Calculated properties

adsorbed I atom on CH3-precovered Ru(0001), CH3 precoverage 6.9 × 10¹⁴ cm⁻², supercell area of 1.02 nm² / rev-vdW-DF2 / q_ads (Bader): -0.14 e / adsorption-induced work function change: 0.32 eV / highest harmonic vibrational frequency of the adsorbate: 132 cm⁻¹
amorphous SiO2 grafted with 4.1 Si-CH3 per nm², one impact of a neutral 25 eV Kr atom, incident along the normal, on a line that passes 0.98 Å from H 1.2 Å above the top and 1.54 Å from H 1.4 Å above the top, slab at 0 K, at the moment of the greatest force on the projectile / r2SCAN molecular dynamics (remark: one trajectory, not a mean; a learned potential made the glass) / net force on the projectile: 9.0 eV/Å / projectile–H nearest-neighbor distance: 1.98 Å / depth of the incident particle beneath the highest host atom (negative when above): -1.67 Å
NH2/NH-terminated β-Si3N4(0001) (6.0 NH2/nm², 6.0 NH/nm²), etch step (*N)2(*NH)Sn(NH2) + HCl(g) → (*N)2(*NH)SnCl + NH3(g) (HCl replacing NH2; Sn in place of the reacting Si atom), cell area 1.50 nm² / rev-vdW-DF2//r2SCAN+rVV10 (remark: not checked against measurements) / reaction energy from separated reactants to separated products: -0.98 eV / adsorbed product complex energy with respect to the isolated reactants: -1.03 eV / desorption energy of the gas-phase product: 0.06 eV
wz-Al0.67Sc0.33N alloyed with As at an anion fraction of 2.08%, unstressed, disorder represented by a single Al32Sc16N47As quasirandom cell / HSE06 on r2SCAN+rVV10 geometries (remark: this method missed its lab check) / theoretical energy gap (counting any defect levels): 3.68 eV
YAG (Y3Al5O12) (Ia-3d), Sr on Al's site, on the 16a site with 6 O neighbours at a mean 1.92 Å / HSE06 / distance between Sr and its nearest neighbor O in the +1 charge state: 2.30 Å / off-center distance of the Sr dopant, charge state +1: 0.26 Å / distance between Sr and its nearest neighbor O in the -1 charge state: 2.30 Å / off-center distance of the Sr dopant, charge state -1: 0.00 Å
Ni at the Σ7 (111) twist grain boundary in fcc Cu, substituting for Cu, 2.58 solute atoms per nm² / PBEsol + Landauer transport (remark: the same calculation in r2SCAN missed its lab check on pure metals' clean boundaries; the solute hardly binds there; the solute's site lies off the boundary plane; the solute changed the boundary's structure; may not be converged) / added area-specific resistance vs. the undoped boundary: 0.052 fΩ m² / RA product: 0.158 fΩ m² / average electron reflection coefficient: 15.0 % / conductance per area from the Landauer formula: 0.9473 ×10¹⁵ S/m²
alpha-Al2O3 (R-3c), F on O's site next to Hf on Al's site, charge +1, spin 1/2, about C1 symmetry, nucleus: Al with 5 O at 1.77 to 2.03 Å, 2.8 Å from the atom with the most spin / HSE06 (remark: the sign means little, as η is near 1) / aluminum-27 nuclear quadrupole coupling eQV_zz/h: 5.90 MHz / electric field gradient asymmetry parameter: 0.91
m-HfO2, Si_Hf-Ta_Hf associate, q = -1 / r2SCAN / average Bader charge of 2 O atoms 1.4 Å from the defect center: -1.25 e / Q_O (Bader, single atom at r = 2.6 Å from the defect centre): -1.46 e / Bader charge on a single O atom at 3.0 Å from the defect centre, the lower of 2 distinct values there: -1.33 e / net Bader charge of one oxygen atom located 3.0 Å from the center of the defect, for the higher-valued of 2 kinds of site there: -1.26 e / Bader charge on a single O atom at 3.1 Å from the defect centre, the lower of 2 distinct values there: -1.46 e / net Bader charge of one oxygen atom located 3.1 Å from the center of the defect, for the higher-valued of 2 kinds of site there: -1.34 e
clean (101)-oriented anatase-type TiO2 surface, N atom (in C2H6N; bonded to 2 C, and to Ti of the surface) of the adsorbed product of the step Ta(NMe2)5 → Ta(NMe2)4* + NMe2*, at a coverage of 0.86/nm² / HSE06 ΔSCF on r2SCAN+rVV10 geometries (remark: not checked against measurements; the product may have lower forms) / shift of the N 1s binding energy relative to N bonded to 2 C and Ta in gaseous Ta(NMe2)5, mean over 5 alike atoms: 0.07 eV
otherwise clean Si(001)-2×1, reaction CH3* + H* → CH4(g) (recombinative desorption) at facing atoms of two dimer rows (Ge-CH3 and Ge-H), 2.36 nm² cell / transition-state theory on rev-vdW-DF2//r2SCAN+rVV10 (remark: r2SCAN+rVV10 missed its lab check on barriers; a bare dimer is flat rather than buckled in some state; a state with two lone dangling bonds may have a lower, spin-polarized form) / log10(k/s⁻¹) at 400 °C: -1.2 / log10(k/s⁻¹) at 600 °C: 2.1 / log10(k/s⁻¹) at 800 °C: 4.2 / log10(k/s⁻¹) at 1000 °C: 5.6
[Sn(NH3)(H2O)4]2+ (solvent: water), roughly square pyramidal, singlet / ωB97M-V/SMD//B3LYP-D4 with no outer waters / Wiberg bond order of the Sn–NH3 bond: 0.48 / smallest Sn–O(water) Wiberg bond index (WBI): 0.20 / WBI_max(Sn–OH₂): 0.27
gaseous As(iPr)3, name: triisopropylarsine / binary-encounter-Bethe (BEB) theory on Hartree-Fock orbitals with an ωB97M-V threshold (remark: this method missed its lab check) / maximum total electron-impact ionization cross section: 28.3 Å²
clean GaN(10-10) surface, C atom (bonded to O and 2 C, and to N of the surface) of intact adsorbed hexafluoroacetylacetone (enol), at a coverage of 1.01/nm² / r2SCAN ΔSCF on r2SCAN+rVV10 geometries (remark: not checked against measurements; at best metastable, as a reacted form is lower) / ΔEB(C 1s) vs. C bonded to O and 2 C in Hhfac(g) (heavy-neighbor distances 1.23, 1.43 and 1.54 Å): -1.63 eV / initial-state part of the C 1s shift (relative to C bonded to O and 2 C in gaseous Hhfac, 1.23, 1.43 and 1.54 Å from its heavy neighbours): 0.07 eV / final-state (screening) part of the C 1s shift (relative to C bonded to O and 2 C in gaseous Hhfac, 1.23, 1.43 and 1.54 Å from its heavy neighbours): -1.70 eV
amorphous indium gallium zinc oxide with an atomic ratio of In:Ga:Zn = 10:1:1, O atom (bonded to 3 In and 1 Ga; 2.94 Å from the defect) at an O vacancy holding two H (charge +2; as one H on metal and a hydroxyl; the missing O was bonded to 3 In and 1 Ga; nearest metals Ga at 1.8 Å, In at 2.2 Å, In at 2.5 Å, In at 2.8 Å and In at 3.6 Å) / r2SCAN (remark: such values missed their lab check; a learned potential made the glass; includes a lasting rearrangement of the glass) / nuclear quadrupole coupling constant C_Q of ¹⁷O: -2.78 MHz / quadrupolar asymmetry parameter ηQ: 0.18
cubic Y2O3, Vac_Y center, Y site surrounded by 6 O atoms averaging 2.28 Å away, m_tot(q = 0) = 1 μB, m_tot(q = -1) = 0 μB / HISS (remark: one charge is never the lowest (negative U); the host also self-traps holes; from an extrapolated curve; such barriers missed their lab check, and real ones can be far lower) / classical activation energy for hole capture at charge -1, from the CC diagram: 0.12 eV
amorphous indium gallium zinc oxide with an atomic ratio of In:Ga:Zn = 2:1:3, Zn atom (bonded to 4 O; 3.64 Å from the defect) at an O vacancy (charge 0; the missing O was bonded to 2 In and 1 Zn; nearest metals In at 1.7 Å, In at 2.2 Å, Zn at 2.4 Å, In at 3.0 Å and In at 3.1 Å) / LAK on r2SCAN geometries (remark: such values missed their lab check; a learned potential made the glass) / C_Q (e²qQ/h) of ⁶⁷Zn: 12.8 MHz
amorphous gallium zinc oxide with an atomic Ga:Zn ratio of 1:1, O atom (bonded to 2 Ga and 1 Zn; 2.82 Å from the defect) at an O vacancy holding two H (charge +2; as one H on metal and a hydroxyl; the missing O was bonded to 1 Ga and 2 Zn; nearest metals Ga at 1.7 Å, Zn at 2.1 Å, Zn at 2.1 Å, Zn at 2.9 Å and Zn at 3.8 Å) / r2SCAN (remark: not checked against measurements; a learned potential made the glass; without the cell's charged background, about 0.2 eV higher per unit of positive charge; with the core hole its sign may differ) / initial-state O 1s binding energy relative to the average for oxygen in the defect-free film: 0.18 eV / change in the atom's initial-state O 1s binding energy on introducing the defect: 0.31 eV
SiH2Cl2(ad) → SiH2Cl(ad) + Cl(ad) on Ni/Si-terminated NiSi(111) precovered with CO at 8.6 × 10¹⁴ cm⁻², supercell area of 1.16 nm² / harmonic transition-state theory on r2SCAN+rVV10//rev-vdW-DF2 (remark: the same calculation in rev-vdW-DF2 missed its lab check on clean surfaces' barriers; the surface itself rearranges; the barrier may be too high, as the path starts above the reactants' lowest state; the layer rearranges into a higher form than its reference, and a lower one may exist) / log10 k_fwd (s⁻¹) at 200 °C: -20.8 / log10 k_fwd (s⁻¹) at 300 °C: -15.2 / log10 k_fwd (s⁻¹) at 400 °C: -11.2
single Cl adatom on a MoSe2 monolayer / PBEsol (remark: the same calculation in r2SCAN+rVV10 missed its lab check on barriers) / lowest hopping diffusion barrier: 0.115 eV
amorphous In-Ga-Zn oxide (In:Ga:Zn = 1:2:1), O atom (neighbours Ga at 1.88 Å (which has 4 O), In at 2.07 Å (4 O), Zn at 2.09 Å (4 O), Ga at 2.11 Å (5 O); 2.47 Å from the defect) at an O vacancy (charge +2; the missing O was bonded to 2 In, 1 Ga and 1 Zn; nearest metals Ga at 2.1 Å, In at 2.3 Å, Zn at 2.6 Å, In at 3.1 Å and Zn at 3.3 Å) / LAK with a full core hole on r2SCAN geometries (remark: such values missed their lab check; a learned potential made the glass) / shift in the O K-edge absorption threshold with respect to the same atom without the defect: -0.58 eV / defect-induced shift of the same atom's O K-edge absorption centroid: -0.37 eV
initially bare Al(111), then modified (added H: 3.6 per nm²), recoil ejection of AlH from the surface, kick along the outward normal to the group AlH as a whole, which has 6 Al-Al bonds to the surface and whose Al lies 1.61 Å below the highest atom, 0.83 nm² cell at 0 K, one trajectory after a recoil of 3.645 eV / r2SCAN molecular dynamics / outward z-displacement of AlH at time 10.19 fs: 0.510 Å / outward z-displacement of AlH at time 21.2 fs: 1.04 Å / outward z-displacement of AlH at time 33.24 fs: 1.57 Å / outward z-displacement of AlH at time 46.35 fs: 2.06 Å / outward z-displacement of AlH at time 61.75 fs: 2.51 Å / outward z-displacement of AlH at time 85.95 fs: 3.03 Å
CF4 adsorbed on Rh(100) / rev-vdW-DF2 / change in zero-point energy upon adsorption: 0.02 eV / q_ads (Bader): -0.04 e / work function shift on adsorption at 1 adsorbate per 1.16 nm²: -0.07 eV / highest harmonic vibrational frequency of the adsorbate: 1188 cm⁻¹
complex-formation step [Pb(H2PO4)(H2O)4]⁺ + H2PO4⁻ → [Pb(H2PO4)2(H2O)3] + H2O in aqueous medium, ligand, in any protonation state: phosphate / ωB97M-V/C-PCM//B3LYP-D4 with no outer waters (remark: the same calculation in ωB97M-V/SMD missed its lab check) / log10 of the complex formation constant at 25 °C: 9.6
hydrolysis of the Si–N bond in the silicon nitride cluster model Si(NH2)2(OH)-NHSiH3 by water in aqueous solution, no added explicit water, 1 mol L⁻¹ etchant, associative reaction path / LC-ωPBE-D3(BJ)/SMD//B3LYP-D4 (remark: this method missed its lab check) / G(reactant complex) − G(separated reactants) at 25 °C: 6.3 kJ mol⁻¹ / free energy of TS1 (Si–O formation with H transfer) relative to the isolated reactants at 25 °C: 94.0 kJ mol⁻¹ / Gibbs free energy of the intermediate (adduct) relative to the separated reactants at 25 °C: -8.4 kJ mol⁻¹ / Gibbs free energy of TS2 (Si–N bond cleavage with H transfer) relative to the separated reactants at 25 °C: 88.8 kJ mol⁻¹ / Gibbs free energy change from the separated reactants to the product complex at 25 °C: -18.9 kJ mol⁻¹